First-principles data

surface step NbCl5* + SiCl3* → NbCl4* + SiCl4* on the silicon-terminated (10-12) face of NbSi2 | optB88-vdW//rev-vdW-DF2 (remark: the same calculation in rev-vdW-DF2 missed its lab check; the surface itself rearranges; a much lower path may exist; further bonds break past the saddle) | activation barrier from the separately adsorbed reactants: 1.20 eV
CH3CH + O → CH2CH + OH reaction with all species adsorbed on Ru(10-15) | RPBE//rev-vdW-DF2 | activation barrier from the separately adsorbed reactants: 1.70 eV
RuO4 adsorbed on the chlorine-terminated Si0.5Ge0.5(100) surface with a (2×1) dimer reconstruction and a single Cl on each dimer atom, coverage 0.82 per nm², intact | r²SCAN+rVV10 (remark: one random arrangement of the alloy; at best metastable, as a reacted form is lower in r2SCAN+rVV10; a bond of the surface opens) | net Bader charge on the adsorbate: -1.65 e | vacuum level shift on adsorption: 0.03 eV
H2NCH2CH2NH2-assisted aqueous reaction SiF3-NHSiH3 + H2O (Si–N cleavage, silicon nitride cluster model), 3 further explicit waters, etchant at 1 mol/L, associative path | ωB97M-V/C-PCM//B3LYP-D4 (remark: this method missed its lab check; no saddle was found, so a constrained structure stands in for it; in ωB97M-V/SMD it lies below a neighboring minimum, so is no barrier from that side) | Gibbs energy of the first transition state relative to the separated reactants (Si-O forms, 25 °C): 22.3 kJ/mol